{"compound": "Ga3PAsSb", "space_group": "Cm", "system": "Bi on the Sb site (Bi_Sb) (site 2 of 2), 25% Bi doping", "method": "r2SCANh", "remark": "doubtful: the step to a band edge, which was taken from another method's bands, may not hold here", "computed widest gap near the Fermi level [eV]": 0.276, "computed gap between filled and empty levels [eV]": 0.276}
{"compound": "TaMo4S10", "space_group": "Cm", "system": "2D slab, 2L", "method": "SG4", "density of states within about 0.2 eV of the Fermi level [states/eV per atom]": 0.251}
{"compound": "Au9Ag2Sn", "space_group": "P4/mmm", "system": "neutral Sn-on-Ag antisite, 24-atom cell, from the pure elements", "method": "MACE-MPA-0 (machine-learned potential)", "defect formation energy [eV]": 0.03}
{"compound": "Y7Ni2TeSe", "space_group": "Imm2", "method": "AM05", "density of states within about 0.4 eV of the Fermi level [states/eV per atom]": 0.929}
{"compound": "C15 TiCo2", "space_group": "Fd-3m", "system": "Na substituting for Ti, 1 in 8", "method": "HSE06", "density of states within about 0.4 eV of the Fermi level [states/eV per atom]": 0.797}
{"compound": "MgHfRhGa", "space_group": "F-43m", "method": "PBEsol+DMFT", "largest lasting moment of a d shell in the paramagnet [μB]": 0.067, "largest instantaneous moment of a d shell [μB]": 1.179, "mass enhancement of the quasiparticles": 1.050}
{"compound": "MnCr2Se4", "space_group": "Fd-3m", "method": "r²SCAN", "lattice constant a [Å]": 10.66}
{"compound": "LaAg6Al2", "space_group": "P4/mmm", "system": "Ga on the Al site (Ga_Al), sublattice concentration 1/8", "method": "r2SCAN+SOC", "remark": "doubtful: it includes the strain energy of another functional's geometry", "substitution energy [eV]": -0.18}
{"compound": "Hf3Ta4NbC8", "space_group": "P2/m", "system": "B substituting for C (next to 3 Hf, 1 Nb and 2 Ta), 1 in 16", "method": "PBEsol", "density of states within about 0.4 eV of the Fermi level [states/eV per atom]": 0.269}
{"compound": "ScNi4Ga", "space_group": "F-43m", "system": "neutral Ga monovacancy (V_Ga), simulation box of 24 atoms", "method": "r²SCAN", "mean outward shift of the defect site's first shell of neighbours [Å]": -0.002, "largest shift of a host atom [Å]": 0.173}
{"compound": "MnS2", "space_group": "R-3m", "system": "sheet, 4 layers", "method": "vdW-DF2", "density of states within about 0.2 eV of the Fermi level [states/eV per atom]": 0.314, "spin polarisation near the Fermi level [%]": -24.79, "largest spin moment on one atom [μB]": 2.807}
{"compound": "Hf2TaW3Sn2", "space_group": "Cm", "method": "PBEsol", "volume [Å³/atom]": 18.6}
{"compound": "Sr2CaAg6", "space_group": "P6/mmm", "system": "(10-10) surface, 14.1 Å film", "method": "SCAN+rVV10", "work function [eV]": 3.33}
{"compound": "ordered Ga0.5Al1.5NP (11-20) surface", "space_group": "P3m1", "system": "film thickness 5.2 Å", "method": "r²SCAN", "surface energy [J/m2]": 0.83}
{"compound": "Ca2CuGa3Al4", "space_group": "P-4m2", "system": "neutral Ga monovacancy (V_Ga) (5-fold site), 30-atom cell, chemical potentials of the pure elements", "method": "N12", "remark": "doubtful: it includes the strain energy of another functional's geometry", "defect formation energy [eV]": 1.66}
{"compound": "La2Sb (0 0 1) surface", "space_group": "P4/nmm", "system": "film thickness 9.0 Å", "method": "r2SCAN+SOC", "work function [eV]": 2.03}
{"compound": "Pt2Cu2Al", "space_group": "R-3m", "method": "N12", "density of states within about 0.4 eV of the Fermi level [states/eV per atom]": 0.566}
{"compound": "FeIr5In4 (1 1 0) surface", "space_group": "P4/mmm", "system": "film thickness 8.5 Å", "method": "HSE06", "density of states within about 0.2 eV of the Fermi level [states/eV per atom]": 0.369, "spin polarisation near the Fermi level [%]": -1.49, "largest spin moment on one atom [μB]": 3.630}
{"compound": "rutile TiO2", "space_group": "P42/mnm", "system": "Rh substituting for Ti, 1 in 16", "method": "r2SCAN+D3(BJ)", "net spin moment of the cell [μB]": 1, "largest spin moment on one atom [μB]": 0.537}
{"compound": "wurtzite CdSe", "system": "Bi on the Cd site (Bi_Cd), sublattice concentration 1/18", "method": "r²SCAN", "lattice constant a [Å]": 4.359, "lattice constant c [Å]": 7.163, "change in volume per atom [%]": 2.075}
{"compound": "ScNiC2", "system": "(100)-oriented film, ≈8 Å thick, Ni → Cu substitution at the outermost Ni sites", "method": "r²SCAN", "density of states within about 0.2 eV of the Fermi level [states/eV per atom]": 0.377, "spin polarisation near the Fermi level [%]": 7.94, "largest spin moment on one atom [μB]": 0.173}
{"compound": "ordered Cd0.2Hg0.8Se0.2Te0.8 (1 0 0) surface", "space_group": "Imm2", "system": "film thickness 9.1 Å", "method": "HSE06", "electron affinity [eV]": 4.23}
{"compound": "Cs2CeCl6 (1 1 1) surface", "space_group": "Fm-3m", "system": "film thickness 12.2 Å", "method": "PBEsol", "ionization energy [eV]": 7.03}
{"compound": "KTl2F7", "space_group": "Cmmm", "method": "r²SCAN", "mean electron mass [m_e]": 0.44}
{"compound": "La2CeSn3Bi6", "space_group": "C2/m", "method": "rMS-RPBEl", "density of states within about 0.4 eV of the Fermi level [states/eV per atom]": 0.886}
{"compound": "WPt8", "space_group": "I4/mmm", "system": "(001) surface, 7.8 Å film", "method": "PBEsol", "surface energy [J/m2]": 2.51}
{"compound": "NiAgAl3 (11-20) surface", "space_group": "R3m", "system": "film thickness 4.2 Å", "method": "HSE06", "remark": "doubtful: the cells may differ in a second way, such as a distortion that only some of them made, so their differences needn't come from the stated change", "density of states within about 0.2 eV of the Fermi level [states/eV per atom]": 0.469}
{"compound": "Nb5Pd2 (1 0 0) surface", "space_group": "I4/mmm", "system": "film thickness 6.6 Å", "method": "r2SCAN+SOC", "density of states within about 0.2 eV of the Fermi level [states/eV per atom]": 1.182}
{"compound": "Zr3Ti2N5", "space_group": "Immm", "system": "(010) surface, 8.9 Å film", "method": "r²SCAN", "mean distance to the nearest neighbour [Å]": 2.140, "distance between the film's outermost nuclei [Å]": 6.928, "shortest distance between two atoms [Å]": 2.023}
{"compound": "stannite-type MgCu2SnSe4", "system": "neutral Sn monovacancy (V_Sn), simulation box of 32 atoms", "method": "SOGGA", "remark": "doubtful: the moment doesn't fit the electron count, so bands are partly filled on this k-mesh", "net spin moment of the cell [μB]": 0.790, "largest spin moment on one atom [μB]": 0.043}
{"compound": "Gd2SiO5", "space_group": "P21/c", "system": "F substituting for O (site 2 of 5), 1 in 20", "method": "HSE06", "remark": "doubtful", "net spin moment of the cell [μB]": 56.5, "largest spin moment on one atom [μB]": 6.898}
{"compound": "Hf3NbC2Si2", "space_group": "P3m1", "method": "r²SCAN", "density of states within about 0.4 eV of the Fermi level [states/eV per atom]": 0.392}